* Ti5Si3 (pentatitanium trisilicide) in P63/mcm, lithium dopant on a titanium site, most favorable crystallographically distinct site: r2SCAN meta-GGA (remark: not checked against measurements) Li impurity formation energy, referenced to bulk Li and bulk Ti 1.54 eV
* TiSi2 (titanium disilicide) in Fddd, aluminum dopant on a silicon site: r2SCAN meta-GGA (remark: not checked against measurements) Al impurity formation energy, referenced to bulk Al and bulk Si 0.35 eV
* hydrogenated amorphous silicon carbide (SiC:H) with 42% H (modelled as Si40C44H60), one H2 molecule, at one cell's lowest site, centred 2.37 Å from the nearest atom of the undisturbed glass, closest contact H to H 2.32 Å: r²SCAN on r²SCAN+rVV10 geometries (remark: not checked against measurements; the glass is a bond-switching model) solution energy (relative to the free gas, negative if bound) -0.02 eV
* WSi2 in I4/mmm, interstitial Ti: optB86b-vdW on r²SCAN geometries (remark: not checked against measurements; may not be converged with the cell's size) impurity formation energy of Ti with μ_Ti = E_bulk(Ti) 6.19 eV
* an extra Al atom in amorphous Ni55W45, relaxed from the largest voids, mean over sites: r2SCAN meta-GGA (remark: not checked against measurements; a learned potential made the glass) solution energy with bulk aluminum as the reference state -0.56 eV
* ZrB2 (zirconium diboride) in P6/mmm, molybdenum interstitial: r2SCAN meta-GGA (remark: not checked against measurements; may not be converged with the cell's size; it pushes an atom of B off its site) impurity formation energy of Mo with μ_Mo = E_bulk(Mo) 12.11 eV
* amorphous HfSiO4, one H2 molecule, at one cell's lowest site, centred 2.73 Å from the nearest atom of the undisturbed glass, closest contact H to O 2.54 Å: PBE0-D3(BJ) on r²SCAN+rVV10 geometries (remark: not checked against measurements; a learned potential made the glass) solution energy (relative to the free gas, negative if bound) -0.22 eV
* TiAl3 (titanium trialuminide) in I4/mmm, silver dopant on an aluminum site, most favorable crystallographically distinct site: RPBE on r²SCAN geometries (remark: not checked against measurements) Ag impurity formation energy, referenced to bulk Ag and bulk Al 1.00 eV
* Mo3Al in Pm-3n, bound F–vacancy pair, with the vacancy on the Al site,, Al vacancy creation plus F insertion beside 5 Mo, chemical potentials set by F2 gas and pure aluminum: r²SCAN+rVV10 on rescaled r²SCAN geometries (remark: not checked against measurements) solution energy E_sol excluding zero-point energy 2.25 eV, solution energy with zero-point vibrational energy (ZPVE) evaluated at the r2SCAN level 2.27 eV
* one excess Zn atom in hydrogenated a-SiCN at 39 at.% H, q = +2, midgap Fermi level, mean over the most stable site in each supercell: HSE06 on r²SCAN geometries (remark: not checked against measurements; the glass is a bond-switching model; the glass settled further in some cells) solution energy with a gas-phase Zn atom as reference 1.69 eV
* added In atom in a-Al3O3N, q = +2, midgap Fermi level, mean over the most stable site in each supercell: r2SCAN meta-GGA (remark: not checked against measurements; a learned potential made the glass) solution energy with bulk indium as the reference state 2.26 eV, solution energy with a gas-phase In atom as reference -0.14 eV
* hydrogenated amorphous silicon nitride (SiN:H) with 20% H (modelled as Si44N62H26), one NO molecule, at one cell's lowest site, centred 2.97 Å from the nearest atom of the undisturbed glass, closest contact N to H 2.44 Å: rev-vdW-DF2 on r²SCAN+rVV10 geometries (remark: not checked against measurements; the glass is a bond-switching model; the search can miss sites where the gas takes an electron or reacts; a lower site may be missing) solution energy (relative to the free gas, negative if bound) -0.44 eV
* one La interstitial in organosilicate glass (SiCOH) with one CH3 per Si, q = +2, midgap Fermi level, mean over the most stable site in each supercell: r2SCAN meta-GGA (remark: not checked against measurements; the glass is a bond-switching model) solution energy with bulk lanthanum as the reference state 1.04 eV, solution energy with a gas-phase La atom as reference -2.89 eV
* ScAl in Pm-3m, bound Cl–vacancy pair, with the vacancy on the Al site,, vacancy creation plus Cl insertion beside 1 Al and 4 Sc, HCl dissociating to supply Cl and give off H2, removed Al at the pure element's chemical potential: RPBE on rescaled r²SCAN geometries (remark: not checked against measurements) solution energy E_sol excluding zero-point energy 1.43 eV, solution energy with zero-point vibrational energy (ZPVE) evaluated at the r2SCAN level 1.43 eV
* densified amorphous SiO2, one He atom, at one cell's lowest site, centred 3.02 Å from the nearest atom of the undisturbed glass, closest contact He to O 3.03 Å: r²SCAN on r²SCAN+rVV10 geometries (remark: not checked against measurements; the glass is a bond-switching model) solution energy (relative to the free gas, negative if bound) -0.01 eV
* organosilicate glass (SiCOH) with CH2 as a quarter of its bridges (modelled as Si32C16O48H32), one CO molecule, at one cell's lowest site, centred 2.8 Å from the nearest atom of the undisturbed glass, closest contact O to H 2.82 Å: PBE0-D3(BJ) on r²SCAN+rVV10 geometries (remark: not checked against measurements; the glass is a bond-switching model) solution energy (relative to the free gas, negative if bound) -0.29 eV
* added Mo atom in a-Ga2O3, q = +4, midgap Fermi level, mean over the most stable site in each supercell: r²SCAN+rVV10 on r²SCAN geometries (remark: not checked against measurements; a learned potential made the glass) solution energy with bulk molybdenum as the reference state -2.32 eV, solution energy with a gas-phase Mo atom as reference -8.31 eV
* RuAl (ruthenium aluminide) in Pm-3m, silver dopant on a ruthenium site: optB86b-vdW on r²SCAN geometries (remark: not checked against measurements) Ag impurity formation energy, referenced to bulk Ag and bulk Ru 0.51 eV
* added Cu atom in a-Sc2O3, for q = 0, averaged over cells with only the lowest-energy site of each counted: r2SCAN meta-GGA (remark: not checked against measurements; a learned potential made the glass; charge or spin leaves the guest in some cells) solution energy with bulk copper as the reference state 2.47 eV, solution energy with a gas-phase Cu atom as reference -1.42 eV
* NiSi (nickel monosilicide) in Pnma, magnesium interstitial: RPBE on r²SCAN geometries (remark: not checked against measurements; it pushes an atom of Ni off its site) impurity formation energy of Mg with μ_Mg = E_bulk(Mg) 2.76 eV
* Ru in P63/mmc, interstitial B, most stable site, B next to 6 Ru, B taken from B2H6 with release of H2: r²SCAN+rVV10 on rescaled r²SCAN geometries (remark: the same calculation in r2SCAN missed its lab check on heats of solution) solution energy E_sol excluding zero-point energy 1.05 eV, solution energy with zero-point vibrational energy (ZPVE) evaluated at the r2SCAN level 0.74 eV
* PSG with a cation fraction P/(P + Si) of 1/9 (model Si32P4O74), one N2 molecule, most stable site in a single supercell, center 3.25 Å from the nearest unperturbed host atom, shortest guest–host distance d(N–O) = 3.13 Å: PBE0-D3(BJ) on r²SCAN+rVV10 geometries (remark: not checked against measurements; the glass is a bond-switching model) solution energy (relative to the free gas, negative if bound) -0.30 eV
* amorphous SiBCN with 8 at.% H (Si28B24N54C8H10 model), one triplet O2 molecule, most stable site in a single supercell, center 3 Å from the nearest unperturbed host atom, shortest guest–host distance d(O–H) = 2.60 Å: r²SCAN on r²SCAN+rVV10 geometries (remark: not checked against measurements; the glass is a bond-switching model; the search can miss sites where the gas takes an electron or reacts) solution energy (relative to the free gas, negative if bound) -0.12 eV
* Si30C10O55H30 model of organosilicate glass (SiCOH) with a methyl-to-silicon ratio of 1:3, one NO molecule, most stable site in a single supercell, center 2.81 Å from the nearest unperturbed host atom, shortest guest–host distance d(O–H) = 2.53 Å: r²SCAN on r²SCAN+rVV10 geometries (remark: not checked against measurements; the glass is a bond-switching model; the search can miss sites where the gas takes an electron or reacts) solution energy (relative to the free gas, negative if bound) -0.09 eV
* VSi2 (vanadium disilicide) in P6222, hydrogen interstitial, H at its most stable position, relative to H2 gas: PBEsol on rescaled r²SCAN geometries (remark: not checked against measurements) solution energy E_sol excluding zero-point energy 0.71 eV, solution energy with zero-point vibrational energy (ZPVE) evaluated at the r2SCAN level 0.80 eV
* RuTi in Pm-3m, aluminum dopant on a titanium site: RPBE on r²SCAN geometries (remark: not checked against measurements) Al impurity formation energy, referenced to bulk Al and bulk Ti -0.38 eV
* one excess Sc atom in hydrogenated a-SiCN at 39 at.% H, q = +1, midgap Fermi level, mean over the most stable site in each supercell: r2SCAN meta-GGA (remark: not checked against measurements; the glass is a bond-switching model) solution energy with bulk scandium as the reference state -0.83 eV, solution energy with a gas-phase Sc atom as reference -4.84 eV
* Al3Sc (scandium trialuminide) in Pm-3m, bound N–vacancy pair, with the vacancy on the Sc site,, N coordination: 4 Al + 1 Sc, vacancy E_f included, N ref.: NH3 with H2 evolved, Sc ref.: pure element: RPBE on rescaled r²SCAN geometries (remark: not checked against measurements) solution energy E_sol excluding zero-point energy 2.65 eV, solution energy with zero-point vibrational energy (ZPVE) evaluated at the r2SCAN level 2.23 eV
* Si28B6P4O75 model of BPSG with three B and two P for every 14 Si, one Ar atom, most stable site in a single supercell, center 3.09 Å from the nearest unperturbed host atom, shortest guest–host distance d(Ar–O) = 3.17 Å: r²SCAN on r²SCAN+rVV10 geometries (remark: not checked against measurements; the glass is a bond-switching model) solution energy (relative to the free gas, negative if bound) -0.05 eV
* an extra Ru atom in organosilicate glass (SiCOH) with one methyl group to each Si, charge -1, Fermi level at mid-gap, mean over cells' lowest sites: PBEsol on r²SCAN geometries (remark: not checked against measurements; the glass is a bond-switching model) solution energy with bulk ruthenium as the reference state 6.05 eV, solution energy with a gas-phase Ru atom as reference -1.72 eV
* Ni3Si (trinickel silicide) in Pm-3m, bound C–vacancy pair, with the vacancy on the Si site,, C with 4 Ni neighbors, incl. vacancy formation, μ_C from diamond, μ_Si from pure Si: RPBE on rescaled r²SCAN geometries (remark: not checked against measurements) solution energy E_sol excluding zero-point energy 4.12 eV
* hydrogenated amorphous silicon (a-Si:H) containing 10% hydrogen (H12Si108 supercell), one Ne atom, most stable site in a single supercell, center 2.27 Å from the nearest unperturbed host atom, shortest guest–host distance d(Ne–H) = 2.35 Å: r²SCAN on r²SCAN+rVV10 geometries (remark: not checked against measurements; a learned potential made the glass) solution energy (relative to the free gas, negative if bound) 0.03 eV